CrFKMnO₄ (space group Pna2₁) by DFT-r2SCAN => bulk modulus 38 GPa
InNO₄ (space group P1̄), carriers: electrons by DFT-HSE06 => least vertical distance from the electrons' band to the next, near its edge, in HSE06 1.39 eV, least vertical distance from the electrons' band to the next, near its edge, in HSE06, up to 5 eV 1.39 eV, limited density-of-states mass of the electrons in HSE06 0.65 mₑ